[transition-state theory on HSE06-D3(BJ)//r²SCAN+rVV10] dried amorphous SiO2, with strained, exposed Si and 1.4 free OH per nm², GeH4 adsorbed, 1.45 nm² cell (remark: not checked against measurements; one patch of a glass that a learned potential made; the slab has a lower form): Arrhenius desorption activation energy of the intact molecule at 250 °C = 0.30 eV, log10[k_des,mol (s⁻¹)] at 150 °C = 10.5, log10[k_des,mol (s⁻¹)] at 250 °C = 11.2, log10[k_des,mol (s⁻¹)] at 350 °C = 11.6, log10[k_des,mol (s⁻¹)] at 450 °C = 11.9
[transition-state theory on rev-vdW-DF2//r²SCAN+rVV10] amorphous Si3N4 with 4.3 NH2 and 4.3 NH per nm², diethyl sulfide adsorbed, 1.16 nm² cell (remark: not checked against measurements; one patch of a glass that a learned potential made; the slab has a lower form): Arrhenius desorption activation energy of the intact molecule at 250 °C = 0.48 eV, log10[k_des,mol (s⁻¹)] at 150 °C = 10.5, log10[k_des,mol (s⁻¹)] at 250 °C = 11.6, log10[k_des,mol (s⁻¹)] at 350 °C = 12.4, log10[k_des,mol (s⁻¹)] at 450 °C = 12.9
[transition-state theory on optB88-vdW//r²SCAN+rVV10] bare ruthenium(0001), pentakis(dimethylamido)tantalum adsorbed on a full inhibitor layer of acetylacetone (enol) (bound by Hacac → C5H7O2* + ½ H2; 2.5 per nm²), supercell area of 1.57 nm² (remark: not checked against measurements; with estimated vibrations): Arrhenius desorption activation energy of the intact molecule at 250 °C = 1.19 eV, log10[k_des,mol (s⁻¹)] at 150 °C = 5.5, log10[k_des,mol (s⁻¹)] at 250 °C = 8.2, log10[k_des,mol (s⁻¹)] at 350 °C = 10.0
[transition-state theory on optB88-vdW//r²SCAN+rVV10] bare tungsten(110), trimethylaluminium adsorbed on a full inhibitor layer of butanethiol (bound by BuSH → C4H9* + S* + ½ H2; 2.7 per nm²), supercell area of 1.48 nm² (remark: not checked against measurements; with estimated vibrations): Arrhenius desorption activation energy of the intact molecule at 250 °C = 1.03 eV, log10[k_des,mol (s⁻¹)] at 150 °C = 6.9, log10[k_des,mol (s⁻¹)] at 250 °C = 9.3, log10[k_des,mol (s⁻¹)] at 350 °C = 10.9
[transition-state theory on optB88-vdW//r²SCAN+rVV10] amorphous HfO2 surface with an OH density of 6.7 nm⁻², H2 adsorbed on a full inhibitor layer of bis(dimethylamino)dimethylsilane (bound by SiMe2(NMe2)2 + H* → SiC4H12N* + C2H7N; 1.7 per nm²), supercell area of 1.19 nm² (remark: r2SCAN+rVV10 missed its lab check on layers' densities and losses; one patch of a glass that a learned potential made): Arrhenius desorption activation energy of the intact molecule at 250 °C = 0.00 eV, log10[k_des,mol (s⁻¹)] at 150 °C = 11.9, log10[k_des,mol (s⁻¹)] at 250 °C = 11.9, log10[k_des,mol (s⁻¹)] at 350 °C = 11.9, log10[k_des,mol (s⁻¹)] at 450 °C = 11.9